| Formula | Case | Theory | Remark | Excess stress per face along the cell's 5.01 Å edge (positive if tensile) [N/m] | Excess stress per face perpendicular to the cell's 5.01 Å edge (positive if tensile) [N/m] | Magnitude of the shear excess stress per face along the cell's 5.01 Å edge [N/m] |
|---|---|---|---|---|---|---|
| a free-standing (001) film of 4 cation layers cut from polar orthorhombic (Pca21) HfO2 | polar axis c, 1×2 cell, with 1 × (O²⁻ added on the positive face and O²⁻ taken off on the negative face) per 52 Å² cell, faces named by its polarization as cut | r²SCAN+rVV10 | not checked against measurements; the film left that phase as it relaxed, and what it became depends on the search | -1.80 | 2.39 | 0.79 |